Formula & Space group & Method & Bulk modulus [GPa] \\
\hline
Fe3Co3Ga2 & Pmmm, No. 47 & DFT (PBEsol) & 196 \\